Crystal; Case; Functional; Remark; Total energy of the uncleaved crystal at matching strain relative to that of undeformed monoclinic bulk (space group P21/c) [meV per cation]
a free-standing (211) film of 5 cation layers cut from antipolar orthorhombic (Pbca) Hf0.5Zr0.5O2; indexed on a 10.0 × 5.2 × 5.1 Å cell, Hf and Zr in alternate planes, at +3% biaxial strain, bare; r²SCAN on r²SCAN+rVV10 geometries; not checked against measurements; 100.8